formula & space group & method & energy of mixing ΔE$_{mix}$ (reference states: ZrC and HfC, both in space group Fm$\bar{3}$m) [meV per atom] \\
\hline
orthorhombic HfZr$_{2}$C$_{3}$ (hafnium zirconium carbide) & Immm & SevenNet-0 (machine-learned potential) & -0.734 \\
cubic ordered Hf$_{0.75}$Zr$_{0.25}$C & Pm$\bar{3}$m & SevenNet-0 (machine-learned potential) & 0.828 \\